Calculated properties

r2SCAN on HSE06 geometries run on Si, gold on a lattice site paired with interstitial iron, charge 0, spin 3/2, about Cs symmetry, nucleus: Si with 4 Si at 2.34 to 2.40 Å and 1 Fe at 2.61 Å, 2.61 Å from the atom with the most spin (remark: the isotropic part lacks core polarization) finished: A_iso(²⁹Si) = -11.6 MHz, anisotropic ²⁹Si hyperfine constant b (A∥ = a + 2b) = 1.16 MHz
r2SCAN+rVV10 run on initially bare rutile SnO2(110), after replacing 3.1 O per nm² by S, in-plane supercell area: 1.29 nm2 (remark: sensitive to the slab's thickness) finished: ΔE_vac vs. the unmodified surface (referenced to the potential deep in the slab) = -0.24 eV
r²SCAN run on OsSi (Pm-3m), suspended 0.56 nm diameter [110]-oriented nanowire, 8 atoms/cell, cell formula Os4Si4 (remark: magnetic here, unlike the bulk, perhaps spuriously) finished: max. site magnetic moment = 0.61 μ_B, algebraically smallest magnetic moment on any atom (largest moment defined as positive) = -0.01 μ_B, sum of local magnetic moments per 8-atom cell = 2.30 μ_B
transition-state theory on RPBE run on W monomer on Al(111) with a quarter of the first-layer atoms replaced by In (remark: not checked against measurements; the search for paths was incomplete; a lower route may have been missed; the adatom is metastable, as it's lower once it enters or rearranges the surface; a saddle lies slightly off the traced path; functionals disagree on its spin; the added element's arrangement is assumed; the prefactor is assumed, and may be tenfold off) finished: exchange rate per path with a surface atom at 25 °C = 12 s⁻¹, exchange rate per path with a surface atom at 100 °C = 3400 s⁻¹, exchange rate per path with a surface atom at 250 °C = 2.3e+06 s⁻¹, exchange rate per path with a surface atom at 400 °C = 9.1e+07 s⁻¹
PBEsol ΔSCF on HSE06 geometries run on SiO2 on Si3N4, Si atom (bonded to 1 O at 1.65 Å, 2 N at 1.72 to 1.73 Å and 1 Si at 2.30 Å; 1.4 Å from the defect's centre; 1.2 Å into the amorphous Si3N4 from the interface) at an O vacancy (charge 0; 0.2 Å into the amorphous SiO2 from the interface) in a stack (remark: atoms' shifts narrowly missed their lab check; one small model of the interface; the frozen core made Si's shifts 12% too large in test molecules) finished: Si 2p core-level shift relative to the same atom in the defect-free structure = -0.68 eV, Si 2p initial-state shift referenced to the same atom without the defect = -0.34 eV, core-hole screening contribution to the Si 2p shift with respect to the same atom in the absence of the defect = -0.34 eV
r²SCAN run on F at the position of one O atom in amorphous HfO2 between Ru(0001) electrodes, in a-HfO2, 4.0 Å from the outermost atomic plane of the electrode at interface 1, coordinated by 3 Hf, 10.5×10¹³ cm⁻² (remark: one site in one model; the defect moves or rebonds away from this site) finished: number of electrons transferred from the defect to the electrode (Bader) = 0.47, Q_Bader(F) = -0.79 e, nearest-neighbour distance of the F atom (F–Hf) = 2.050 Å
rev-vdW-DF2 run on subsurface interstitial O under the Rh(100) surface, 1.7 O atoms/nm², most stable site 2.15 to 4.3 Å deep finished: height h of O above the top atoms of the bare surface = -2.70 Å, r(O–nearest Rh) = 1.92 Å, Bader net atomic charge Q(O) = -0.81 e
HSE06 run on GaN, calcium atom occupying a gallium lattice site paired with an indium atom occupying a gallium lattice site, charge 0, spin 1/2, about C1 symmetry, nucleus: Ga with 4 N at 1.92 to 1.95 Å, 1.95 Å from the atom with the most spin (remark: the isotropic part lacks core polarization) finished: smallest-magnitude principal value of the ⁶⁹Ga hyperfine tensor = -94.2 MHz, intermediate-magnitude principal value of the ⁶⁹Ga hyperfine tensor = -96.9 MHz, largest-magnitude principal value of the ⁶⁹Ga hyperfine tensor = -99.0 MHz
r²SCAN run on amorphous In-Zn oxide (In:Zn = 2:1), O atom (bonded to 4 In; 2.87 Å from the defect) at an O vacancy holding two H (charge +2; as one H on metal and a hydroxyl; the missing O was bonded to 1 In and 2 Zn; nearest metals Zn at 1.7 Å, In at 2.1 Å, Zn at 2.5 Å, In at 3.4 Å and In at 3.5 Å) (remark: such values missed their lab check; a learned potential made the glass) finished: ¹⁷O C_Q = 1.63 MHz, quadrupolar asymmetry parameter η_Q = 0.14
r2SCAN-D4//ωB97X-D3(BJ) run on gas-phase ligand exchange Ni(dmap)2 + AlH3 → NiH(dmap) + AlH2(dmap), dmap: 1-dimethylamino-2-propoxide (remark: not checked against measurements) finished: ΔH_rxn at 298 K = -54.3 kJ/mol
RPBE ΔSCF on r2SCAN+rVV10 geometries run on Ir(111) with one fcc-bound O atom per four top-layer Ir atoms (2×2 periodicity), F atom (bonded to C; one of 2 alike) of intact adsorbed CF3, coverage = 0.98/nm2 (remark: not checked against measurements; a bond of the surface opens) finished: ΔBE(F 1s) vs. F bonded to H in HF(g) (adsorbate-free surface work function Φ added) = -2.15 eV
PBEsol on HSE06 geometries run on α-Al2O3 (R-3c), interstitial Ir, charge -2, spin 1/2, about C1 symmetry, nucleus: Al with 4 O at 1.78 to 1.92 Å and 1 Ir at 2.21 Å, 2.21 Å from the atom with the most spin (remark: a lower, rearranged state exists) finished: ²⁷Al C_Q = -18.2 MHz, Voronoi atomic spin population ρ = 0.000 electrons
CCSD(T)//ωB97X-D3(BJ) run on the gas-phase dissociative ionization e⁻ + Zr(MeCp)(OMe) → Zr(OMe)⁺ + MeCp + 2 e⁻ (remark: not checked against measurements) finished: E_th (thermochemical, 0 K) = 10.55 eV
ωB97M-V/SMD//B3LYP-D4 with no outer waters run on [Zn(C7H4O3)(H2O)4] in water, octahedral, singlet, ligand bound by 1 carboxyl O and 1 phenolic O; ligand, in any protonation state: salicylate finished: net atomic charge of zinc from intrinsic atomic orbitals = 1.56 e, intrinsic atomic orbital charge on the salicylate ligand = -1.79 e, ⟨q_IAO⟩ of the H₂O ligands = 0.06 e, IAO charge on the most positive H = 0.430 e
r²SCAN run on single Sn impurity in organosilicate low-k glass (SiCOH) with one methyl group for each three Si, charge state +2, averaged over the lowest-energy site in each cell (remark: the glass is a bond-switching model) finished: QTAIM charge of Sn = 1.55 e, spin moment of the whole cell (N↑ − N↓) = 0.0 μ_B
HSE06 run on rutile GeO2, arsenic atom occupying a germanium lattice site, charge 0, spin 1/2, about D2h symmetry, nucleus: Ge with 6 O at 1.88 to 1.91 Å, 3.45 Å from the atom with the most spin, mean of 4 alike (remark: this charge is never the stable one; the isotropic part lacks core polarization) finished: isotropic component of the germanium-73 hyperfine tensor = -14.2 MHz, ⁷³Ge dipolar hyperfine constant T (A∥ = a_iso + 2T) = -0.27 MHz
r2SCAN+rVV10 run on individual Zn atom on the (111) surface of Ag, prior to any reaction with the substrate (remark: this method missed its lab check) finished: single-atom adsorption strength relative to the gas-phase atom (higher = more strongly bound) = 1.08 eV
DD-RSH-CAM run on zircon-type ZrSiO4, palladium atom occupying a silicon lattice site (remark: less sure for a partly filled d or f shell) finished: (-2/-3) defect level above the top of the valence band = 5.75 eV, (-2/-3) defect level below the bottom of the conduction band = 2.25 eV, (-3/-4) defect level above the top of the valence band = 7.31 eV, (-3/-4) defect level below the bottom of the conduction band = 0.69 eV
harmonic transition-state theory on rev-vdW-DF2 run on reaction Hf(N(CH3)2)(NH3)(Cp)* → Hf(NH3)(Cp)* + N(CH3)2* on Hf/N-terminated HfN(100) (remark: this method missed its lab check on barriers) finished: log10 of the forward rate constant in s⁻¹ at 200 °C = 2.6, log10 of the forward rate constant in s⁻¹ at 300 °C = 4.6, log10 of the forward rate constant in s⁻¹ at 400 °C = 6.0, log10 of the reverse rate constant in s⁻¹ at 300 °C, per site at unit coverages = 6.4
r2SCAN+rVV10 run on Nd-doped polar orthorhombic HfO2 (Pca2₁) with Nd on 6.25% of cation sites and charge-compensating vacancies on 1.56% of O sites, (001)-oriented film at 0% epitaxial strain, biaxial, one Hf30Nd2O63 special quasirandom structure, uniform switching through the Pbcm phase, oxygen ions passing through the cation planes (remark: this method missed its lab check; real films switch at far lower fields) finished: intrinsic coercive field from max. dE/dP along the path, forward switching = 18.2 MV/cm, intrinsic coercive field from the maximum slope of the switching path, backward = 17.7 MV/cm
r²SCAN run on silicon-doped AlAs (F-43m) with a dopant concentration of 3.4×10²⁰ atoms/cm³ (1.56% of the aluminum replaced), periodic dopants in charge state q = 0, undoped lattice parameters from r2SCAN (remark: not checked against measurements) finished: average linear lattice strain if the cell were allowed to relax = -0.068 %, Δa/a per unit doping concentration = -1.99 Å^3, theoretical strain-only band gap change ΔE_g on doping = -0.003 eV
PBEsol ΔSCF on HSE06 geometries run on a-HfO2-coated a-InGa3Zn2O8, Hf atom (bonded to 8 O at 2.00 to 2.60 Å; 3.4 Å from the defect's centre; 3.0 Å into the amorphous HfO2 from the interface) at an O vacancy with added N (charge +5; 0.3 Å into the amorphous HfO2 from the interface) in a stack (remark: atoms' shifts narrowly missed their lab check; one small model of the interface; includes a wider rearrangement of the stack; atoms move off their sites; the frozen core made Hf's shifts 21% too large in test molecules) finished: core-level shift (CLS) of Hf 4f from its mean binding energy inside the pristine (defect-free) amorphous HfO2 = 0.64 eV, ΔE_init(Hf 4f) relative to the mean binding energy inside defect-free a-HfO2 = 0.71 eV, Hf 4f binding energy shift arising from final-state effects, relative to the average line inside the amorphous HfO2 in the absence of the defect = -0.07 eV
RPBE//rev-vdW-DF2 run on the reaction AlH(CH3)2* → AlH(CH3)* + CH3* on Al-terminated γ-TiAl(110) precovered with 10.2 CH3 per nm², 1.37 nm² cell (remark: the surface itself rearranges; an adsorbed state may be short-lived; it may split as it lands; the layer has a lower arrangement that the search missed; the layer rearranges into a higher form than its reference, and a lower one may exist; may include a further rebuilding of the surface; the reactant is unbound in this method, so this means little) finished: activation energy (E_a) relative to the adsorbed reactant state = 3.72 eV
HSE06 run on wurtzite CdS (P63mc), manganese atom occupying a cadmium lattice site, chemical potentials referenced to the elemental phases (remark: a hybrid suits this metal reservoir poorly; not checked against measurements) finished: defect formation energy at mid-gap = -1.38 eV, q minimizing the formation energy E_f(q) at E_F = E_g/2 above the VBM = 0.00 e, defect formation energy at the valence band maximum (q = 0) = -1.38 eV
DD-PBE0 on HSE06 geometries run on ZnGaInO4 (P2/m), tungsten atom occupying a gallium lattice site, ordered Ga/Zn rows, net charge +2, S = 1/2 spin state, roughly Cs-symmetric (remark: sensitive to the k-mesh) finished: spin population summed over all Ga atoms = 0.02 electrons, spin population summed over all In atoms = 0.01 electrons, spin population summed over all O atoms = 0.25 electrons, spin population summed over all W atoms = 0.72 electrons, spin population summed over all Zn atoms = 0.00 electrons
r2SCAN molecular dynamics run on zinc-blende ZnS(110), with one H2S for each top Zn, a third of them split into SH and H, recoil ejection of H2S from the surface, surface-normal impulse toward the vacuum on all of H2S, linked to the slab by 1 S–Zn bond, its S located 0.76 Å below the uppermost atom, 1.22 nm² cell at 0 K (remark: not checked against measurements; the threshold for a recoil of one of its atoms alone could be quite different) finished: recoil energy threshold = 0.829 eV, E_th(recoil)/E_removal(frozen atoms) = 0.88
LAK ΔSCF on r2SCAN geometries run on amorphous Ga-Zn oxide (Ga:Zn = 2:1), Ga atom (neighbours O at 1.85, 1.86, 1.90 and 1.92 Å; nearest metal Ga at 2.87 Å; 1.82 Å from the defect) at an O vacancy (charge +2; the missing O was bonded to 2 Ga and 1 Zn; nearest metals Ga at 1.8 Å, Zn at 2.3 Å, Ga at 2.4 Å, Ga at 3.1 Å and Ga at 3.1 Å) (remark: not checked against measurements; a learned potential made the glass; without the cell's charged background, about 0.2 eV higher per unit of positive charge) finished: Ga 2p core-level binding energy shift relative to the Ga average in the defect-free film = 0.92 eV
r2SCAN ΔSCF on r2SCAN+rVV10 geometries run on bare Cu(100), Cl atom (in Cl5Si2; bonded to Si, and to Cu of the surface; Cl-Si 2.09 Å, Cl-surface Cu 2.60 Å) of reacted Si2Cl6 (split into Cl5Si2 (on Cu) and Cl (on Cu)), coverage 0.99 per nm² (remark: its lab check passed, but had no case like this; other products may be lower) finished: BE(Cl 2p3/2) relative to the Fermi edge with single-line experimental calibration = 199.93 eV
HSE06 on r2SCAN geometries run on amorphous In-Ga-Zn oxide (In:Ga:Zn = 2:3:1), O atom (bonded to 3 Ga; to 1 In and 3 Ga without the defect; 3.48 Å from the defect) at an O vacancy holding one H (charge +1; as H on metal; the missing O was bonded to 1 In, 2 Ga and 1 Zn; nearest metals Ga at 2.0 Å, Zn at 2.1 Å, In at 2.3 Å, Ga at 2.4 Å and Ga at 3.4 Å) (remark: such values missed their lab check; a learned potential made the glass; includes a lasting rearrangement of the glass) finished: ¹⁷O C_Q = 4.01 MHz
TASK run on near-interfacial oxygen vacancy in the HfSiO4/Si(001) system, 7.4 Å into amorphous HfSiO4 from interface 2 = lower (001) Si face against HfSiO4, 1 Hf + 1 Si coordinated site (remark: one site in one model; not converged with the cell's size; a lower structure may be missing; the same calculation in HSE06 missed its lab check) finished: effective correlation energy U_eff at charge state +1 = -0.45 eV
HSE06 band edges on the r2SCAN+rVV10 line-up run on orthorhombic (Pca2_1) Hf0.5Zr0.5O2(001) ferroelectric capacitor with Ti-terminated TiN(111) electrodes at zero bias, 8 cation planes thick, ordered alloy, rock-salt TiN strained to the film, abrupt single-domain model, polarization relative to cubic fluorite, Pt in place of the metal of the electrode's first plane at the top interface, polarized away from the top interface (remark: this method missed its lab check; an electrode reconstructed; the film became distorted at an interface) finished: electron SBH at the interface on the tail side of the polarization vector = 3.04 eV, φ_Bn at the interface where P points from the film into the electrode = 0.99 eV, hole SBH at the interface on the tail side of the polarization vector = 2.70 eV, p-type Schottky barrier with polarisation pointing towards the interface = 4.75 eV
RPBE//r2SCAN+rVV10 run on ZnF2(110), reaction Zn* + 2 F* + Hdmae(g) → Zn vacancy + ZnF(dmae)(g) + HF(g) (dmae = 2-dimethylaminoethoxide) at a top Zn atom (originally bonded to 5 F), 1.65 nm² cell (remark: r2SCAN+rVV10 missed its lab check on which materials etch) finished: energy change of the overall reaction per etched atom = 1.79 eV